ordered Ga0.5Al0.5As0.25Sb0.75 [R3m] / LAK (remark: doubtful: it includes the strain energy of another functional's geometry) / enthalpy of formation -0.3 eV/atom
ScPt2Ag [P4/mmm] / optB88-vdW+SOC / calculated bandgap 0.0 eV
ordered SnS0.5SeTe0.5 [P3m1] / DFT (LDA) (remark: doubtful: it relaxed to a cell whose proportions differ from the given one's by over 8%) / electronic density of states near the Fermi level (within about 0.2 eV) 0.304 states/eV per atom
CaFeO2 [P4/mmm], on the lattice of CaCuO2 / DFT-PBEsol (remark: without LO-TO splitting) / highest-frequency Γ mode without LO–TO splitting 571 cm^-1
Na2PbCdCl6 [R3], +1% uniaxial strain along [1-100] / DFT-PBEsol / lowest zone-center optical phonon frequency (negative if imaginary) 59.37 cm^-1 / one-third of the trace of the high-frequency dielectric tensor 3.503 / long-wavelength refractive index n∞ averaged over polarisation directions 1.872
Ge4C [R3m] / DFT-HSE06 / calculated bandgap 0.0 eV
CdSiP2 [I-42d] / DFT-r2SCAN / B0 84 GPa; vs measured: bulk modulus 97 GPa (chalcopyrite)
MgZn2F6 [P-31m], at a pressure of 4 GPa / DFT-HSE06 / calculated bandgap 7.1 eV
Ca3AlAsO3 [P63/mmc] / DFT (LDA) / electron effective mass m* 0.16 m_e
KGaGeSeS3 [P1] / PET-OMat-S+D3(BJ) (machine-learned potential) / B0 22 GPa
HfNi2Si2 [I4/mmm] / MS-PBEl / electronic density of states near the Fermi level (within about 0.2 eV) 0.501 states/eV per atom
BaGa3In [I4mm] / DFT-PBEsol / lowest zone-center optical phonon frequency (negative if imaginary) 43.60 cm^-1
MgSiSb2 [Cm] / BEEF-vdW / enthalpy of formation 0.0 eV/atom
IrGaGe [F-43m] / DFT (LDA) / B0 158 GPa
RbAgTl2BrCl3 [Pm], lattice fixed to that of RbKTl2BrCl3 / DFT-HSE06 / calculated bandgap 3.6 eV
Ti6O [P-31m], under uniaxial strain of +2.4% in the [0001] direction / r2SCAN+rVV10 / electronic density of states near the Fermi level (within about 0.2 eV) 0.727 states/eV per atom / strain-induced change in total energy 6.772 meV atom⁻¹ / uniaxial stress σ (positive in tension) 5.811 GPa
ordered Cs0.75Rb0.25MgBi [I4mm] / DFT-PBEsol / B0 18 GPa
Cu5Si [P-62m] / PET-OMat-S (machine-learned potential) / lowest zone-center optical phonon frequency (negative if imaginary) 117.2 cm^-1
InAlN2 [P3m1], -1.5% uniaxial strain along [0001] / PET-OMat-S (machine-learned potential) / strain-induced change in total energy 2.357 meV atom⁻¹ / uniaxial stress σ (positive in tension) -3.680 GPa
AgSbS [Pmn21] / DFT-PBEsol / lowest zone-center optical phonon frequency (negative if imaginary) 34.37 cm^-1
Sr2Zn3 [Immm] / DFT (LDA) / cell volume per atom 24 Å³ per atom
RhPt2Ga2 [P-3m1] / SevenNet-l3i5 (machine-learned potential) / enthalpy of formation -0.6 eV/atom
beta-cristobalite-type GeO2 [I-42d], +3% biaxial strain in the (001) plane, other dimensions held / WC / strain-induced change in total energy 3.524 meV atom⁻¹ / average in-plane normal stress (+ tensile, − compressive) 1.591 GPa
Heusler HfRu2Sn [Fm-3m] / SCAN / cell volume per atom 16 Å³ per atom
LaNiGa3 [I-4m2] / DFT-HSE06 / enthalpy of formation -0.6 eV/atom
Y3PdZn2 [P4/mmm] / MACE-MPA-0 (machine-learned potential) / VRH shear modulus G 31.90 GPa / Hill-averaged Young's modulus 82.01 GPa / c11 102.3 GPa / c12 48.84 GPa / c13 46.30 GPa / c33 88.16 GPa
ferroelectric LiTaO3 / DFT-HSE06 / calculated bandgap 5.4 eV; vs measured: band gap 4.7 eV
AlInV2O8 [C2/m] / DFT-r2SCAN (remark: doubtful) / electron effective mass m* 4.85 m_e
KNaAsH [P3m1] / DFT-PBEsol / lowest zone-center optical phonon frequency (negative if imaginary) 60.99 cm^-1
Zn5AuCu2 [I4/mmm] / DFT-HSE06 / electronic density of states near the Fermi level (within about 0.2 eV) 0.227 states/eV per atom
TiWS2Te2 [P-6m2], -2% uniaxial strain along [11-20] / r2SCAN+rVV10 (remark: doubtful) / total magnetic moment per atom 0.0 μB/atom
TaTiNb4Si4 [P4/m], +0.5% biaxial strain in the (001) plane / DFT-r2SCAN / electronic density of states near the Fermi level (within about 0.2 eV) 0.510 states/eV per atom / strain-induced change in total energy 1.013 meV atom⁻¹ / average in-plane normal stress (+ tensile, − compressive) 1.948 GPa